crystal & symmetry & functional & remark & ΔH_mix relative to MgIrZn2 (I4/mmm) and MgIrLi2 (I4/mmm) [meV/atom] \\
\hline
orthorhombic MgIrLiZn & F222, #22 & RPA@r²SCAN & doubtful: the cell and its end members may not have kept one structure & -38.81 \\
Mg2Ir2Li3Zn & C222 & r²SCAN & doubtful: the cell and its end members may not have kept one structure & -30.82 \\